First-principles data

Task: estimate the r2SCAN meta-GGA result for orthorhombic As$_2$Ga$_3$In$_3$P$_4$ in Pmm2, no. 25.
Answer: unit-cell parameter a 4.046 Å, length of lattice vector b 4.056 Å and unit-cell parameter c 17.35 Å

Task: estimate the r2SCAN meta-GGA result for a (001) film of IrNb (thickness t ≈ 10 Å) (remark: doubtful).
Answer: electronic DOS in a window of about ±0.2 eV centered on the Fermi energy 0.606 states/eV per atom

Q: What does r2SCAN meta-GGA give for rhombohedral Ta$_7$V$_6$(10$\bar{1}$1) surface in R$\bar{3}$m, no. 166 (12.9-Å-thick slab)?
A: The mean NN distance is 2.598 Å, the distance between the top and bottom atomic planes of the slab is 12.18 Å and the separation of the closest pair of atoms is 2.196 Å.

Task: estimate the DFT (PBEsol) result for orthorhombic AlPt$_4$Sc$_2$Si(010) surface in Amm2, no. 38 (5.3-Å-thick slab).
Answer: surface energy 2.0 J/m^2

Task: estimate the HSE06 hybrid DFT result for tetragonal MoW$_5$(110) surface in P4/mmm, no. 123 (4.5-Å-thick slab) (remark: doubtful).
Answer: electronic DOS in a window of about ±0.2 eV centered on the Fermi energy 0.604 states/eV per atom

Q: What does DFT (PBEsol) give for a neutral N vacancy defect (next to 3 In and 1 Sc) in rhombohedral ordered Sc$_{0.2}$In$_{0.6}$Ga$_{0.2}$N in R3m, no. 160 (30-atom cell, chemical potentials of the pure elements)?
A: The E$_f$ is 1.7 eV.

Q: What does TM give for tetragonal NbNiSi$_2$(100) surface in P4/nmm, no. 129 (3.5-Å-thick slab)?
A: The work function Φ is 4.7 eV.

Q: What does r2SCAN meta-GGA give for monoclinic ordered Cd$_{0.2}$Hg$_{0.4}$Zn$_{0.4}$Te(100) surface in C2, no. 5 (15.0-Å-thick slab)?
A: The CBM depth below vacuum is 4.3 eV.

Task: estimate the DFT (PBEsol) result for the (110) surface of TiPd2In in Fm-3m (6.7 Å film).
Answer: surface energy 1.5 J/m^2

Q: What does HSE06 hybrid DFT give for cubic BiMg$_6$NSb in F$\bar{4}$3m, no. 216?
A: The heat of formation is -0.4 eV per atom.

Task: estimate the MACE-MPA-0 (machine-learned potential) result for monoclinic O$_2$Ta in P2$_1$/c, no. 14.
Answer: heat of formation -2.8 eV per atom

Task: estimate the N12 result for the (11-20) surface of LuCuSi in P63/mmc (8.1 Å film) (remark: doubtful: it includes the strain energy of another functional's geometry).
Answer: surface energy 1.9 J/m^2

Q: What does r2SCAN meta-GGA give for trigonal In$_3$SbTe$_2$(10$\bar{1}$0) surface in P$\bar{3}$m1, no. 164 (3.7-Å-thick slab) (remark: doubtful)?
A: The work function Φ is 4.5 eV.

Q: What does r2SCAN meta-GGA give for the (001) surface of MgSc3In in Cmcm (9.3 Å film)?
A: The surface energy is 1.2 J/m^2.

Task: estimate the r2SCAN meta-GGA result for tetragonal NiPt$_2$Zn in I4/mmm, no. 139.
Answer: electronic DOS in a window of about ±0.2 eV centered on the Fermi energy 0.663 states/eV per atom, average electron speed at the Fermi level 3.680 10⁵ m/s, spin polarization near E$_F$ -60.88 % and maximum local spin moment 1.034 μ_B

Q: What does r2SCAN meta-GGA give for a neutral Sn antisite on the Sb site (site 2 of 4) in monoclinic Au$_4$In$_3$Sb$_4$Sn in Cm, no. 8 (supercell of 36 atoms)?
A: The mean radial shift ⟨Δr⟩ of the defect's first neighbours (negative if inward) is 0.000 Å and the maximum host-atom displacement Δr$_{max}$ is 0.097 Å.

Q: What does r2SCAN meta-GGA give for Ga substituting for Si in MgAg2SiS4 in I-42m (1 in 4)?
A: The unit-cell parameter a is 5.482 Å, the unit-cell parameter c is 11.63 Å, the average of the 4 shortest interatomic distances from the doping site is 2.275 Å and the relative variation of the volume per atom is 0.735 %.

Q: What does DFT (PBEsol) give for W substituting for Si in Nb5Si3 in P63/mcm (1 in 12) (remark: doubtful: the cell may not be fully relaxed)?
A: The electronic DOS in a window of about ±0.4 eV centered on the Fermi energy is 0.725 states/eV per atom.

Q: What does r2SCAN+SOC give for trigonal Nb$_5$Ta$_4$(10$\bar{1}$0) surface in P$\bar{3}$m1, no. 164 (4.0-Å-thick slab) (remark: doubtful: it includes the strain energy of another functional's geometry)?
A: The surface energy is 2.6 J/m^2.

Q: What does PET-OMat-S (machine-learned potential) give for tetragonal MnTaTi in I4mm, no. 107?
A: The second-order elastic constant C$_{44}$ is 56.71 GPa, the ν (Hill average) is 0.325, the isotropic aggregate V$_P$ is 5.098 km s⁻¹, the v$_t$ (polycrystal) is 2.595 km s⁻¹ and the θ$_D$ from elastic constants is 350.7 K.

Task: estimate the DFT (PBEsol) result for tetragonal Ru$_4$Ta$_5$W(110) surface in P4/mmm, no. 123 (4.5-Å-thick slab).
Answer: electronic DOS in a window of about ±0.2 eV centered on the Fermi energy 0.875 states/eV per atom

Task: estimate the r2SCAN meta-GGA result for a neutral Hg vacancy defect in tetragonal Cu$_2$HgO$_4$ in I4$_1$/amd, no. 141 (supercell of 28 atoms).
Answer: mean radial shift ⟨Δr⟩ of the defect's first neighbours (negative if inward) 0.108 Å and maximum host-atom displacement Δr$_{max}$ 0.121 Å

Task: estimate the PET-OMAD-S (machine-learned potential) result for neutral interstitial Li in hexagonal MoSe$_8$TaW$_2$ in P$\bar{6}$m2, no. 187 (36-atom cell, chemical potentials of the pure elements) (remark: doubtful: it includes the strain energy of another functional's geometry).
Answer: E$_f$ -0.9 eV

Task: estimate the PBEsol+DMFT result for hexagonal C$_2$Ti$_3$V in P6$_3$/mmc, no. 194.
Answer: largest long-lived d-shell local moment in the paramagnetic state 1.096 μ_B and largest unscreened (instantaneous) d-shell local moment 2.333 μ_B

Task: estimate the HSE06 hybrid DFT result for a neutral Sc vacancy defect in hexagonal Co$_3$PtSc$_2$ in P6$_3$/mmc, no. 194 (supercell of 36 atoms).
Answer: electronic DOS in a window of about ±0.4 eV centered on the Fermi energy 0.429 states/eV per atom, spin polarization near E$_F$ -25.96 %, total magnetic moment per cell 23.05 μ_B and maximum local spin moment 1.892 μ_B

Task: estimate the DFT (PBEsol) result for tetragonal Au$_8$Ge in I4/mmm, no. 139.
Answer: lowest optical-branch frequency at the BZ center (negative for an imaginary mode) 46.94 cm^-1

Task: estimate the HISS result for rhombohedral Cd$_4$S$_4$Se$_3$Zn$_3$ in R3m, no. 160.
Answer: computed maximum gap around the Fermi energy 2.133 eV and computed highest occupied to lowest unoccupied eigenvalue gap 2.133 eV

Task: estimate the PBEsol+DMFT result for Ni substituting for Ir in tetragonal CaGe$_2$IrMn in I$\bar{4}$m2, no. 119 (x_Ni = 20%).
Answer: largest long-lived d-shell local moment in the paramagnetic state 2.612 μ_B and largest unscreened (instantaneous) d-shell local moment 2.999 μ_B

Q: What does r2SCAN+SOC give for tetragonal AlGaPt$_2$Sr(100) surface in I$\bar{4}$m2, no. 119 (8.4-Å-thick slab)?
A: The work function Φ is 3.6 eV.

Q: What does r2SCAN meta-GGA give for the neutral C self-interstitial in rhombohedral CN$_4$Y$_5$ in R$\bar{3}$m, no. 166 (30-atom cell, chemical potentials of the pure elements)?
A: The E$_f$ is -1.5 eV.

Task: estimate the vdW-DF2 result for cubic PtRhScZn(110) surface in F$\bar{4}$3m, no. 216 (6.6-Å-thick slab).
Answer: electronic DOS in a window of about ±0.2 eV centered on the Fermi energy 0.398 states/eV per atom

Q: What does OFR2 give for monoclinic AlCu$_4$Ti$_2$W in P2$_1$/m, no. 11?
A: The electronic DOS in a window of about ±0.4 eV centered on the Fermi energy is 0.651 states/eV per atom.